In3Zn2Sn (space group #123), same cell size and shape as Mg3Zn2Sn
functional: DFT (r2SCAN)
density of states N(E) averaged over approximately EF ± 0.2 eV: 0.388 states/eV per atom

CdIn2SiO6 (space group #146), ε_biax = +1.5% in the (0001) plane
functional: DFT (r2SCAN)
strain energy Es: 6.399 meV atom⁻¹
mean in-plane stress (negative in compression): 5.896 GPa

CoNi3 (space group #12)
functional: hybrid DFT (HSE06)
remark: doubtful: the cell isn't fully relaxed
density of states N(E) averaged over approximately EF ± 0.4 eV: 0.336 states/eV per atom
near-EF spin polarization: -38.81 %
maximum atom-resolved spin moment: 2.215 μ_B
measured: CoNi3 (Fm-3m): ordered moment 1.9 μB (for Co, neutron diffraction)

Y4RuZn3 (space group #123)
functional: DFT-PBEsol
mean atomic volume: 21.1 Å^3/atom

4Hb-TaS2, +1% equibiaxial strain in (0001), other strain components zero
functional: rVV10
minimum optical phonon frequency ω_min at the Γ point (imaginary modes negative): 18.13 cm⁻¹

Co4NiPtGa6 (space group #139)
functional: r2SCAN+rVV10
remark: doubtful: the cell and its end members may not have kept one structure
energy relative to the composition-weighted average of Co2NiGa3 and Co2PtGa3 in their P4/mmm forms: -1.262 meV atom⁻¹

Ga3AlBSb5 (space group #44)
functional: PET-MAD-S 1.6 (machine-learned potential)
minimum optical phonon frequency ω_min at the Γ point (imaginary modes negative): 50.79 cm⁻¹
average κL at 300 K: 21.65 W m-1 K-1
Tr(κL)/3 at 300 K with zero isotopic mass variance: 22.24 W m-1 K-1

Ti2Rh2Co3Ni (space group #69)
functional: DFT (r2SCAN)
formation energy: -0.33 eV/atom

MgZrCuAg (space group #216)
functional: DFT-PBEsol
resistivity ρ at 300 K: 19.6 μΩ·cm

Nb3Se2 (space group R-3m)
functional: DFT (r2SCAN)
remark: without LO-TO splitting
highest optical phonon frequency at Γ: 284 cm⁻¹

HgBeZnTe3 (space group #156)
functional: DFT-PBEsol
remark: doubtful
εs: 14.2

Ca2Zr3O8 (space group C2/m)
functional: DFT (r2SCAN)
minimum optical phonon frequency ω_min at the Γ point (imaginary modes negative): 108.8 cm⁻¹
ε∞ (isotropic average): 3.727
long-wavelength index of refraction (isotropic average): 1.931

InAl2BN4 (space group #111), +3% equibiaxial strain in (001), other strain components zero
functional: HSE03
calculated electronic band gap: 2.65 eV

MgInSc2Ni (space group #63)
functional: MACE-MPA-0 (machine-learned potential)
Debye temperature derived from elastic moduli: 306.5 K

IrO2 (space group #136), under uniaxial strain of +2% in the [100] direction, other dimensions fixed
functional: DFT (r2SCAN)
density of states N(E) averaged over approximately EF ± 0.2 eV: 0.496 states/eV per atom
strain energy Es: 4.449 meV atom⁻¹
uniaxial stress (tension positive): 6.593 GPa

Pb2Ti3O8 (space group #12), ε_biax = +1% in the (010) plane
functional: DFT (LDA)
mean atomic volume: 13.2 Å^3/atom